First-principles data

MgCdZn2Te3S (Cm); hybrid DFT (HSE06); computed VBM–CBM gap: 1.91 eV
LaTlO3 (P6_3/mmc); r²SCANh; computed VBM–CBM gap: 2.28 eV